Computed values

TlF [Pbcm]; PBE0; calculated bandgap 4.84 eV
tetragonal sulfur hexachloride [I-4, no. 82]; r2SCAN+D4; magnetization M 0.00 μB/atom
monoclinic CoFeP2 [P2_1/c, no. 14]; r²SCAN; mass per unit volume 6.57 g/cm³; decomposition energy (negative if stable) 4 meV/atom; cohesive energy (E_coh) 4.51 eV/atom; total density of states (TDOS) at EF 0.24 per eV per atom
orthorhombic UBN [Cmcm, no. 63]; r²SCAN; modulus of rigidity (G) 145 GPa; Young's modulus (Y) 348 GPa
double perovskite RuTbSr2O6; r²SCAN (remark: 4f moments left out); magnetization M 0.00 μB/atom
monoclinic FeMnNa2O4 [P2/m, no. 10]; r2SCAN+U; maximum magnetic moment on an individual atom 3.97 μB; volume magnetization μ0M 0.00 T; energetic preference for ferromagnetism over the lowest-lying alternative ordering -14 meV per magnetic atom
tetragonal Cr2Ca2Si2C [I4/mmm, no. 139]; r²SCAN; magnetization M 0.58 μB/atom
monoclinic Na5VO8S [P2_1, no. 4]; r²SCAN; ion-clamped dielectric constant (r²SCAN) 2.30